Simulation summary

HF on the Si/Ti-terminated C54 TiSi2(131) surface (a < b < c setting) was studied in detailed balance with unit sticking on r²SCAN+rVV10//rev-vdW-DF2 (remark: the same calculation in rev-vdW-DF2 missed its lab check on binding energies), where its log10 of the desorption rate constant in s⁻¹ at 200 °C equals 5.3, its log10 of the desorption rate constant in s⁻¹ at 300 °C equals 7.0 and its log10 of the desorption rate constant in s⁻¹ at 400 °C equals 8.2.
the gas-phase dissociative electron attachment e⁻ + SiMe2(SH) → SiMe2 + SH⁻ was studied in ωB97M-V//ωB97X-D3(BJ) (remark: not checked against measurements), where its thermochemical reaction threshold ΔE(0 K) equals 0.48 eV.
Within r²SCAN+rVV10//rev-vdW-DF2, Ru(0001): cyclo[C(CHCH3)CHCHCHCH]* → cyclo[C(CHCH2)CHCHCHCH]* + H* (remark: not checked against measurements) is found to have a reaction energy with each species adsorbed separately of -0.52 eV.
the gas-phase reaction e + NI3 → NI2 + I⁺ + 2e was studied in CCSD(T)//ωB97X-D3(BJ) (remark: not checked against measurements), where its thermochemical reaction threshold ΔE(0 K) equals 11.23 eV.
Within ωB97M-V//PBE0-D3(BJ), the gas-phase reaction Zr(NEt2)4 + HF → ZrF(NEt2)3 + HNEt2 (remark: not checked against measurements) is found to have a ΔrH(298 K) of -131.4 kJ mol⁻¹, a reaction Gibbs free energy at 298 K and 1 bar of -140 kJ mol⁻¹, a reaction Gibbs free energy at 500 K and 1 bar of -147 kJ mol⁻¹ and a reaction Gibbs free energy at 700 K and 1 bar of -155 kJ mol⁻¹.
Within r²SCAN+rVV10, the reaction NH3(g) + CH3* → NH2* + CH4(g) (exchange with a surface group; the molecule's H atom bonds to the surface group's C atom, and the rest of the molecule stays on the surface) at a surface Sc atom next to Ga on H-terminated GaN(0001) apart from the reaction site (H adatoms at 0.75 per surface atom, one of them on an adjacent Ga, 1.05 nm² cell) is found to have a d(H–C) at the TS (bond formed) of 1.45 Å, a transition-state interatomic distance of the N–H bond broken in the reaction of 1.31 Å, a transition-state interatomic distance of the Sc–C bond broken in the reaction of 2.28 Å and a lower bound on the TS imaginary frequency of 1201 cm^-1.
Within RPBE//rev-vdW-DF2, the ring species cyclo[CH2CH2CH2CHCH2CH2CHCH] adsorbed on Si-terminated IrSi(011), axes ordered b < a < c (remark: the same calculation in rev-vdW-DF2 missed its lab check) is found to have a formation energy relative to CH4(g) and H2(g) of 8.41 eV.
Within a collision-limit estimate on r²SCAN-D4//PBE0-D3(BJ), the gas-phase reaction AlMe2(NCO) → AlMe2 + NCO (remark: not checked against measurements) is found to have a log10(k∞,max/s⁻¹) at 200 °C of -38.2, a log10(k∞,max/s⁻¹) at 300 °C of -28.3 and a log10(k∞,max/s⁻¹) at 400 °C of -21.4.
the gas-phase reaction e + ZrF3Cl → ZrF3 + Cl⁺ + 2e was studied in B2GP-PLYP-D3(BJ)//ωB97X-D3(BJ) (remark: not checked against measurements), where its thermochemical reaction threshold ΔE(0 K) equals 17.98 eV.
An O atom (of a hydroxyl; neighbours In at 2.16 Å (which has 5 O), In at 2.33 Å (5 O), In at 2.34 Å (6 O); H at 0.967 Å; 0.97 Å from the defect) at interstitial H (charge +1; as a hydroxyl; nearest metals In at 2.7 Å, In at 2.7 Å, In at 2.7 Å, In at 2.8 Å and In at 2.9 Å) in In2O3 in the amorphous state was studied in r²SCAN (remark: not checked against measurements; a learned potential made the glass; without the cell's charged background, about 0.2 eV higher per unit of positive charge; with the core hole its sign may differ), where its initial-state oxygen 1s core-electron binding energy minus its mean value in the film without defects equals 0.70 eV and its O 1s BE shift (initial state only, same atom, defective minus pristine) equals 1.63 eV.
Within LDA, wz-AlN:Ca,Zr with 16.7% Ca and 16.7% Zr as percentages of all cation sites ((0001)-oriented film at -2% biaxial strain, single Al32Ca8Zr8N48 special quasirandom structure) (remark: the same calculation in r2SCAN+rVV10 missed its lab check) is found to have a square of the thickness-mode electromechanical coupling factor k_t of 7.9 %.
Within GGA-PBEsol, cubic GaAs in No. 216 (sheared along [001] on (110), cell otherwise free to relax) is found to have a τ_true(γ = 1.4%) of 0.79 GPa, a τ_true(γ = 3.5%) of 1.92 GPa, a τ_true(γ = 7%) of 3.83 GPa, a τ_true(γ = 10.5%) of 5.69 GPa, a τ_true(γ = 14%) of 7.42 GPa and a τ_true(γ = 17.5%) of 8.97 GPa.
Within r²SCAN + T-matrix and Boltzmann transport, the point defect Ta(Al) in wurtzite AlN in No. 186 (neutral defect with 2 unpaired electrons, concentration 1 × 10²⁰ cm⁻³) (remark: this method missed its lab check; leaves out scattering by the defect's spin or reorientation) is found to have an avg. phonon-defect scattering rate (ΔIFC only, f = 2 THz) of 0.51 ns⁻¹, an avg. phonon-defect scattering rate (ΔIFC only, f = 3 THz) of 2.9 ns⁻¹, an avg. phonon-defect scattering rate (ΔIFC only, f = 4 THz) of 11 ns⁻¹, an avg. phonon-defect scattering rate (ΔIFC only, f = 6 THz) of 130 ns⁻¹, an avg. phonon-defect scattering rate (ΔIFC only, f = 8 THz) of 95 ns⁻¹ and an avg. phonon-defect scattering rate (ΔIFC only, f = 12 THz) of 59 ns⁻¹.
Within r²SCAN+rVV10, dual cation-doped m-Hf0.5Zr0.5O2 (P21/c) with Y on 3.12% and Gd on 3.12% of cation sites and charge-compensating vacancies on 1.56% of O sites (0 GPa, Hf15Zr15YGdO63 quasirandom supercell, single configuration) is found to have a mean static k value at fixed strain of 18.2, a smallest eigenvalue of the static ε_r tensor at zero strain change of 15.4, an intermediate principal component of the static permittivity tensor (clamped) of 18.8 and a greatest principal value of the static relative permittivity tensor at zero strain change of 20.3.
Within r²SCAN, slip by [100] on (001) in CoSi2 in Fm-3m (between atomic planes 1.30 Å apart, under 2% tensile biaxial strain in the plane) is found to have a modulus of the Burgers vector for this slip of 5.422 Å.
An O atom (neighbours Ga at 1.84 Å (which has 4 O), Ga at 1.92 Å (4 O), In at 2.09 Å (5 O); 2.4 Å from the defect) at an O vacancy (charge +2; the missing O was bonded to 2 In and 1 Ga; nearest metals In at 2.2 Å, In at 2.2 Å, Ga at 2.3 Å, Ga at 3.5 Å and Ga at 3.5 Å) in amorphous indium-gallium oxide (1:1 In:Ga) (1 eV broadening applied, energy calibrant: measured ZnO peak) was studied in LAK with a full core hole on r²SCAN geometries (remark: such values missed their lab check; a learned potential made the glass), where its rising-edge energy at 0.25 Mb in the O K-edge absorption spectrum equals 532.36 eV, its O K-edge XAS centroid (528–548 eV) equals 538.43 eV, its O K-edge XAS peak position (1st of 3 peaks) equals 535.0 eV, its O K-edge XAS peak position (peak 2 of 3) equals 536.7 eV and its energy position of peak 3 of 3 in the O K-edge absorption spectrum equals 538.6 eV.
Within RPBE on rescaled r²SCAN geometries, a free-standing 0.21 nm thick (110) film of RhAl in Pm-3m (1 atomic layer) (remark: this method missed its lab check on elements' work functions) is found to have a work function of 4.88 eV.
C(Si)-Mg(Si) in beta-Si3N4 in No. 176 (charge -2, C1 symmetry, local vibrational mode: the 2nd highest of 3 found about its light atoms) was studied in r²SCAN (remark: further local modes may be missing), where its fraction of the mode's kinetic energy localized on the defect's C atom equals 0.24, its modal KE fraction (nearby N, maximum of 3 values) equals 0.16, its normalized kinetic energy distribution (KED) weight of the N atom contributing 2nd most to the mode out of 3 nearby equals 0.13, its squared amplitude of the normalised mass-weighted eigenvector on one N atom at a distance of 1.41 Å from the defect C equals 0.07, its squared amplitude of the normalized mass-weighted eigenvector on a nearby N atom (3rd largest value among 3 such atoms) equals 0.06 and its squared amplitude of the normalised mass-weighted eigenvector on one N atom at a distance of 1.42 Å from the defect C equals 0.04.
gaseous BCl(OH)⁻ (singlet, in loosely held pieces, anion of: chloro(hydroxo)boron) was studied in ωB97X-D3(BJ), where its interatomic distance d(B-Cl) equals 3.954 Å and its interatomic distance d(B-O) equals 1.253 Å.
Within RPBE//rev-vdW-DF2, the reaction CH3C(CH2)N* → CH3C(CH)N* + H* on W(110) is found to have an energy barrier for the surface reaction from the adsorbed initial state of 0.37 eV.
the gas-phase reaction SbCl3(PH3) → SbCl3 + PH3 was studied in ωB97M(2)//PBE0-D3(BJ) (remark: not checked against measurements; a ligand is only loosely held), where its bond dissociation enthalpy, ΔH_298 equals 13.4 kJ mol⁻¹.
Hf3P2 in Pnma was studied in rev-vdW-DF2, where its closest Hf–Hf separation equals 3.040 Å and its closest Hf-P contact equals 2.595 Å.
thermal ALD of RuSi on Ru/Si-terminated CsCl-type RuSi(110) from RuCp2, then SiH4, then H2 (doses: 10 Pa for 2 s then 100 Pa for 10 s then 100 Pa for 10 s, with 5 s purges) was studied in a mean-field microkinetic model on RPBE//rev-vdW-DF2 (worse than guessing on published processes) (remark: this model missed its lab check; growth from the precursor alone may be false; the model has no sink for the precursor's carbon, so any that stays limits growth; no growth of RuSi; that may be false, as this functional puts deposition too far uphill), where its net growth per cycle (GPC) of Ru at 400 °C equals 0.00 atoms/nm² and its net growth per cycle (GPC) of Si at 400 °C equals 0.00 atoms/nm².
Within HISS, O vacancy in the vicinity of the a-Al2O3/a-ZrO2 interface (within a-ZrO2, 5.7 Å beyond interface 1, first shell of 3 Zr) (remark: one site in one model; a lower structure may be missing; the same calculation in HSE06 missed its lab check) is found to have a (+2/+1) charge transition level above the VBM of amorphous ZrO2 of 4.77 eV.